Ag8 Ba1 (#63)
functional: PBEsol
frequency of the softest optical mode at the Brillouin-zone center: 28 cm^-1
ω_max(Γ) without LO-TO splitting: 202 cm^-1
Ba vibrational wavenumber (in phase with its own images): 56 cm^-1

Fe2VO5 (C2/c)
functional: r2SCAN+U
frequency of the softest optical mode at the Brillouin-zone center: 152 cm^-1

F20 Pb7 Sb2 (#2)
functional: r2SCAN+rVV10
frequency of the softest optical mode at the Brillouin-zone center: 19 cm^-1
wavenumber of the highest vibrational mode at the Brillouin zone center with TO–LO splitting: 559 cm^-1

S1 Se1 (#129)
functional: r2SCAN+rVV10
frequency of the softest optical mode at the Brillouin-zone center: 33 cm^-1
ω_max(Γ) without LO-TO splitting: 566 cm^-1

Fe2 O5 Ti1 (#9)
functional: r2SCAN+U
frequency of the softest optical mode at the Brillouin-zone center: 154 cm^-1

Hf1 N5 Ti3 (#63)
functional: r2SCAN
frequency of the softest optical mode at the Brillouin-zone center: 91 cm^-1
ω_max(Γ) without LO-TO splitting: 695 cm^-1

Fe9 O10 (#2)
functional: r2SCAN+U
frequency of the softest optical mode at the Brillouin-zone center: 119 cm^-1

InGeSiP (Cc)
functional: r2SCAN+rVV10
frequency of the softest optical mode at the Brillouin-zone center: 70 cm^-1
wavenumber of the highest vibrational mode at the Brillouin zone center with TO–LO splitting: 458 cm^-1
1/ε_∞ − 1/ε_0: 0.0091

Gd1 Mo1 Na1 O6 Ti1 (#4)
functional: r2SCAN+U
frequency of the softest optical mode at the Brillouin-zone center: 80 cm^-1

Bi4 O9 Sb2 (#39)
functional: r2SCAN+rVV10
frequency of the softest optical mode at the Brillouin-zone center: -29 cm^-1
wavenumber of the highest vibrational mode at the Brillouin zone center with TO–LO splitting: 704 cm^-1

Gd1 Hf2 O6 Rb1 (#36)
functional: r2SCAN
frequency of the softest optical mode at the Brillouin-zone center: 89 cm^-1

ordered W1.5Mo1.5S10 (#6)
functional: r2SCAN+rVV10
frequency of the softest optical mode at the Brillouin-zone center: 11 cm^-1
wavenumber of the highest vibrational mode at the Brillouin zone center with TO–LO splitting: 474 cm^-1
largest principal static dielectric constant: 11.1

As2 Pd1 Rb2 (#63)
functional: r2SCAN+rVV10
frequency of the softest optical mode at the Brillouin-zone center: 47 cm^-1
wavenumber of the highest vibrational mode at the Brillouin zone center with TO–LO splitting: 288 cm^-1

Cd1 Ra1 S4 Si1 (#40)
functional: r2SCAN+rVV10
frequency of the softest optical mode at the Brillouin-zone center: 34 cm^-1
wavenumber of the highest vibrational mode at the Brillouin zone center with TO–LO splitting: 562 cm^-1
mean infrared-active phonon frequency: 119 cm^-1

Hg3 Mo1 O4 (#15)
functional: r2SCAN+rVV10
frequency of the softest optical mode at the Brillouin-zone center: 36 cm^-1
wavenumber of the highest vibrational mode at the Brillouin zone center with TO–LO splitting: 888 cm^-1

La1 O4 Sr3 (#123)
functional: r2SCAN
frequency of the softest optical mode at the Brillouin-zone center: 87 cm^-1
ω_max(Γ) without LO-TO splitting: 369 cm^-1

As1 Bi1 O3 (#7)
functional: r2SCAN+D4
frequency of the softest optical mode at the Brillouin-zone center: 25 cm^-1
wavenumber of the highest vibrational mode at the Brillouin zone center with TO–LO splitting: 751 cm^-1
minimum principal static dielectric constant ε_s,min: 10.32

Bi3 K3 O18 Ti4 V2 (#3)
functional: r2SCAN
frequency of the softest optical mode at the Brillouin-zone center: 72 cm^-1

Ba1 S4 Si1 Zn1 (#40)
functional: r2SCAN+rVV10
frequency of the softest optical mode at the Brillouin-zone center: 46 cm^-1
wavenumber of the highest vibrational mode at the Brillouin zone center with TO–LO splitting: 571 cm^-1
mean infrared-active phonon frequency: 131 cm^-1

K2 Mg1 Te2 (#36)
functional: r2SCAN+rVV10
frequency of the softest optical mode at the Brillouin-zone center: 48 cm^-1
wavenumber of the highest vibrational mode at the Brillouin zone center with TO–LO splitting: 257 cm^-1
mean infrared-active phonon frequency: 131 cm^-1

Gd2 Hf4 O11 (#8)
functional: r2SCAN
frequency of the softest optical mode at the Brillouin-zone center: 92 cm^-1

chalcopyrite LiInTe2
functional: r2SCAN+rVV10
frequency of the softest optical mode at the Brillouin-zone center: 43 cm^-1
wavenumber of the highest vibrational mode at the Brillouin zone center with TO–LO splitting: 334 cm^-1

Al1 Ge3 O8 (#71)
functional: r2SCAN
frequency of the softest optical mode at the Brillouin-zone center: 175 cm^-1
ω_max(Γ) without LO-TO splitting: 813 cm^-1

Cl1 In1 S2 Sb2 Se2 (#12)
functional: r2SCAN+rVV10
frequency of the softest optical mode at the Brillouin-zone center: 40 cm^-1
wavenumber of the highest vibrational mode at the Brillouin zone center with TO–LO splitting: 300 cm^-1
mean infrared-active phonon frequency: 72 cm^-1

In1 P1 Si2 (#29)
functional: r2SCAN+rVV10
frequency of the softest optical mode at the Brillouin-zone center: 56 cm^-1
wavenumber of the highest vibrational mode at the Brillouin zone center with TO–LO splitting: 500 cm^-1
1/ε_∞ − 1/ε_0: 0.0105